Dy2Ir3Ge5 (space group #72); r2SCAN; 5d-projected local density of states at the Fermi level per eV per dysprosium atom 0.40; 5d-projected local density of states at the Fermi level per eV per iridium atom 0.34; 4s-projected local density of states at the Fermi level per eV per germanium atom 0.033; 4p-projected local density of states at the Fermi level per eV per germanium atom 0.23
Y2GeSi2 (space group #71); r2SCAN; 4d-projected local density of states at the Fermi level per eV per yttrium atom 0.31; 4s-projected local density of states at the Fermi level per eV per germanium atom 0.081; 4p-projected local density of states at the Fermi level per eV per germanium atom 0.13; 3p-projected local density of states at the Fermi level per eV per silicon atom 0.15
Y2Ti4Cu3N3 (space group #15); r2SCAN; 4d-projected local density of states at the Fermi level per eV per yttrium atom 0.67; 3d-projected local density of states at the Fermi level per eV per titanium atom 0.97; 3d-projected local density of states at the Fermi level per eV per copper atom 0.16; 2p-projected local density of states at the Fermi level per eV per nitrogen atom 0.10
YCo2P2 (space group #129); r2SCAN; 4d-projected local density of states at the Fermi level per eV per yttrium atom 0.43; 3d-projected local density of states at the Fermi level per eV per cobalt atom 0.58; 3p-projected local density of states at the Fermi level per eV per phosphorus atom 0.20
Pd7Pt3Cu2 (space group #10); r2SCAN; 4d-projected local density of states at the Fermi level per eV per palladium atom 1.25; 5d-projected local density of states at the Fermi level per eV per platinum atom 1.46; 3d-projected local density of states at the Fermi level per eV per copper atom 0.30
La6Au2In (space group #71); r2SCAN; 5d-projected local density of states at the Fermi level per eV per lanthanum atom 1.31; 4f-projected local density of states at the Fermi level per eV per lanthanum atom 0.14; 5d-projected local density of states at the Fermi level per eV per gold atom 0.093; 5s-projected local density of states at the Fermi level per eV per indium atom 0.033; 5p-projected local density of states at the Fermi level per eV per indium atom 0.54
Th2Fe17H3 (space group #166); r2SCAN; 6d-projected local density of states at the Fermi level per eV per thorium atom 0.40; 5f-projected local density of states at the Fermi level per eV per thorium atom 0.27; 3d-projected local density of states at the Fermi level per eV per iron atom 0.44; 1s-projected local density of states at the Fermi level per eV per hydrogen atom 0.064
Sc2RhAu (space group #123); r2SCAN; 3d-projected local density of states at the Fermi level per eV per scandium atom 0.54; 4d-projected local density of states at the Fermi level per eV per rhodium atom 0.43; 5d-projected local density of states at the Fermi level per eV per gold atom 0.11
perovskite LiNiH3; r2SCAN; 3d-projected local density of states at the Fermi level per eV per nickel atom 0.39; 1s-projected local density of states at the Fermi level per eV per hydrogen atom 0.068
YMg2CBi (space group #123); r2SCAN; 4d-projected local density of states at the Fermi level per eV per yttrium atom 0.14; 2p-projected local density of states at the Fermi level per eV per carbon atom 0.17; 6s-projected local density of states at the Fermi level per eV per bismuth atom 0.003; 6p-projected local density of states at the Fermi level per eV per bismuth atom 0.11
HfZrIr2 (space group Cmcm); r2SCAN; 5d-projected local density of states at the Fermi level per eV per hafnium atom 0.26; 4d-projected local density of states at the Fermi level per eV per zirconium atom 0.21; 5d-projected local density of states at the Fermi level per eV per iridium atom 0.20
LaSc2NiIr2Sn3 (space group #38); r2SCAN; 5d-projected local density of states at the Fermi level per eV per lanthanum atom 0.35; 4f-projected local density of states at the Fermi level per eV per lanthanum atom 0.060; 3d-projected local density of states at the Fermi level per eV per scandium atom 0.36; 3d-projected local density of states at the Fermi level per eV per nickel atom 0.27; 5d-projected local density of states at the Fermi level per eV per iridium atom 0.42; 5s-projected local density of states at the Fermi level per eV per tin atom 0.023
CaNiAs2 (space group #129); r2SCAN; 3d-projected local density of states at the Fermi level per eV per calcium atom 0.31; 3d-projected local density of states at the Fermi level per eV per nickel atom 0.73; 4s-projected local density of states at the Fermi level per eV per arsenic atom 0.021; 4p-projected local density of states at the Fermi level per eV per arsenic atom 0.45
Li2Pt (space group #191); r2SCAN; 5d-projected local density of states at the Fermi level per eV per platinum atom 0.21
Hf2Pd3Pt (space group #99); r2SCAN; 5d-projected local density of states at the Fermi level per eV per hafnium atom 0.90; 4d-projected local density of states at the Fermi level per eV per palladium atom 0.15; 5d-projected local density of states at the Fermi level per eV per platinum atom 0.18
BaZnSi (space group #187); r2SCAN; 5d-projected local density of states at the Fermi level per eV per barium atom 0.39; 3d-projected local density of states at the Fermi level per eV per zinc atom 0.003; 3p-projected local density of states at the Fermi level per eV per silicon atom 0.17